Computed values

At the LAK on r2SCAN geometries level, a Zn atom (bonded to 4 O; 3.93 Å from the defect) (the higher in coupling of 2 such) at an O vacancy holding one H (charge +1; as H on metal; the missing O was bonded to 1 In, 1 Ga and 2 Zn; nearest metals Zn at 1.6 Å, In at 2.2 Å, Zn at 2.6 Å, Ga at 3.1 Å and In at 3.4 Å) in amorphous InGaZnO4 generated with a cooling rate of 270 K/ps (remark: such values missed their lab check; a learned potential made the glass; includes a lasting rearrangement of the glass) shows a QCC C_Q for Zn-67 of 33.8 MHz. According to LDA on r2SCAN geometries, the (111) extrinsic stacking fault in cubic GaN (F-43m) has a −eΔφ across the fault, going toward the cation face (φ = electrostatic potential) of 0.160 eV. At the RPBE on rescaled r2SCAN geometries level, (111) cleavage with H occupying interstitial sites on the fracture plane in cubic Cu (Fm-3m) (H coverage 4.52 atoms nm⁻² or 1 per 4 primitive 1×1 cells, no net cell charge, cleavage through a 2.06 Å interlayer gap) (remark: not checked against measurements) shows an energy per unit cross-sectional area to cleave into two relaxed surfaces of 1.768 J m⁻². According to transition-state theory on ωB97M-V//r2SCAN+rVV10 with a CCSD(T) cluster correction, the etch step (*Si)SiF3 + H2O(g) → *SiH + SiF3(OH)(g) (H2O breaking the last Si-Si back bond; once the site has reacted with 2 HF) on (111) surface of silicon with one H atop every top-layer Si atom (surface area of 1.15 nm² per cell) (remark: r2SCAN+rVV10 missed its lab check on barriers; a lower path may exist) has a lg(r/s⁻¹) per free surface site at 25 °C, starting from the gas at a pressure of 1 Torr of -24.3, a lg(r/s⁻¹) per free surface site at 250 °C, starting from the gas at a pressure of 1 Torr of -12.8, a lg(r/s⁻¹) per free surface site at 600 °C, starting from the gas at a pressure of 1 Torr of -6.7, a log10 of the unimolecular rate constant in s⁻¹ at 25 °C, adsorbed state to transition state of -18.1 and a log10 of the unimolecular rate constant in s⁻¹ at 250 °C, adsorbed state to transition state of -5.7. According to LAK on r2SCAN geometries, an O atom (neighbours Zn at 2.04 Å (which has 4 O), Zn at 2.08 Å (4 O), In at 2.19 Å (4 O), In at 2.20 Å (6 O); 2.49 Å from the defect) at an O vacancy (charge +2; the missing O was bonded to 4 In; nearest metals In at 2.4 Å, In at 2.4 Å, In at 2.5 Å, In at 2.7 Å and Zn at 3.0 Å) in amorphous InZnO_x (In/Zn = 1/2) (remark: such values missed their lab check; a learned potential made the glass; the structure isn't a minimum in HSE06) has a ¹⁷O quadrupole coupling constant (C_Q) of 4.96 MHz and an asymmetry parameter of the nuclear quadrupole interaction of 0.45. According to ωB97M-V//ωB97X-D3(BJ), the gas-phase dissociative electron attachment e⁻ + AlF2Cl → AlFCl⁻ + F (remark: not checked against measurements) has a thermodynamic energy threshold E_thr at 0 K of 4.35 eV. At the scalar-relativistic ωB97M-V level, a two-atom system of uncharged K and In in free space (lowest-energy state found, classical scattering from the repulsive branch, as a function of c.m. collision energy) (remark: not checked against measurements) shows a transport cross-section σ_tr at E = 100 eV of 4.53 Å², a transport cross-section σ_tr at E = 300 eV of 2.64 Å², a transport cross-section σ_tr at E = 1000 eV of 1.39 Å² and a transport cross-section σ_tr at E = 3000 eV of 0.684 Å². At the HISS level, a rhodium atom occupying a zirconium lattice site in m-ZrO2 (total magnetization (μB): 1 for q = -4, 0 for q = -5, metastable minimum for q = -4) (remark: one charge is never the lowest (negative U); it has rearranged away from the named sites; a lower electronic state was found; one vibration describes it poorly; such values missed their lab check) shows a S_HR in charge state -4, from the geometry of charge state -5 of 58, an effective phonon energy at charge -4, -4/-5 configuration coordinate of 16 meV, a S_HR in charge state -5, from the geometry of charge state -4 of 86 and an effective phonon energy at charge -5, -4/-5 configuration coordinate of 20 meV. According to rev-vdW-DF2, cyclo[CH(CH3)CH2CH2CH2CH2] on Si-terminated PtSi(011) (axes b < a < c) (remark: this method missed its lab check) has an energy of adsorption (negative = exothermic) of -0.52 eV and a formation energy relative to CH4(g) and H2(g) of 3.48 eV. According to HSE06-D3(BJ)//r2SCAN+rVV10, the reaction O-H* + SiMe3(NMe2) → O-SiMe3* + HNMe2 (first ligand exchange) on Ge(100)-(2×1), with one OH and one H on each dimer, and every OH on the same side of the row (1.28 nm² cell) (remark: r2SCAN+rVV10 missed its lab check on barriers) has an activation energy with respect to the adsorbed reactant of 0.76 eV, a transition state energy with respect to the isolated reactants of -0.11 eV, an E_a,rev (from adsorbed products) of 1.23 eV and a max(E_j − E_i) over all states i and later states j of the reaction path, including the desorbed state of 0.76 eV. At the r2SCAN-D4/SMD//B3LYP-D4 with no outer waters level, the stepwise complex formation equilibrium [RuF3(H2O)3] + F⁻ ⇌ [RuF4(H2O)2]⁻ + H2O in aqueous medium (remark: the same calculation in ωB97M-V/SMD missed its lab check; the method's mean absolute error on like measurements is 8.8 log units) shows a common logarithm of the equilibrium binding constant at 25 °C of 13.6. According to RPBE//rev-vdW-DF2, the reaction RhO(MeCp)* → Rh(MeCp)* + O* on Rh(211) (remark: this method puts whole depositions too far uphill) has a Δ_rE for separately adsorbed species of -0.63 eV. According to ωB97X-D3(BJ), the reactant-side complex along the gas-phase abstraction path from TiI4 + SiH3 to TiI3 + SiH3I (calculated as a doublet) has an entropy difference ΔS vs. free reactants (298 K, 1 bar) of -99.1 J/(mol K), a net Hirshfeld charge on the first reactant moiety of 0.06 e and an integrated spin density on the atoms of reactant 1 of 0.06. According to ωB97M-V//ωB97X-D3(BJ), the gas-phase dissociative ionization e⁻ + CF3OCF3 → CF3O + CF3⁺ + 2 e⁻ (parent molecule: bis(trifluoromethyl) ether) has a thermodynamic energy threshold E_thr at 0 K of 13.48 eV. At the ωB97X-D3(BJ) level, gaseous W(iPr)Cl5 (name: pentachloro(isopropyl)tungsten) shows a Hirshfeld partial charge on tungsten of 0.56 e, a Hirshfeld charge on the isopropyl group of -0.01 e, a lowest Hirshfeld partial charge on any Cl atom of -0.16 e and a most positive Hirshfeld charge on a single Cl atom of -0.06 e. According to r2SCAN+rVV10//rev-vdW-DF2, AlH3I on the Al-terminated (110) surface of Al3Ti (remark: the same calculation in rev-vdW-DF2 missed its lab check; some starts fell apart, so it may be short-lived) has an E_form (ref. Al(s), HI(g), H2(g)) of -2.34 eV.